Experimentally, Sn (β-Sn, I41/amd) has a highest zone-centre phonon of 132.5 cm⁻¹ (Γ5 mode, neutron scattering). Calculations on lonsdaleite-type Sn with GFN1-xTB (tight binding) (remark: without LO-TO splitting) yield an ω<sub>max</sub>(Γ) of 224 cm-1.
With SevenNet-0 (machine-learned potential), we obtain for Li<sub>2</sub>BiNbO<sub>6</sub> (Amm2, orthorhombic) (remark: without LO-TO splitting) an ω<sub>max</sub>(Γ) of 842 cm-1.
With GGA-PBEsol, we obtain for zinc-blende TiC (F-43m) (remark: without LO-TO splitting) an ω<sub>max</sub>(Γ) of 563 cm-1.
Calculations on B2 AgLa (biaxially strained by +1% in the (001) plane) with GGA-PBE (remark: without LO-TO splitting) yield an ω<sub>max</sub>(Γ) of 94 cm-1.